{"formula": "Ni5GaBi", "sg": "P4/mmm", "xc": "DFT-r2SCAN", "DOS within ~0.4 eV of E_F [states/eV per atom]": 0.675}
{"formula": "triclinic Pd₅S₂", "sg": "P1̄", "xc": "MS-B86bl", "DOS within ~0.4 eV of E_F [states/eV per atom]": 0.580}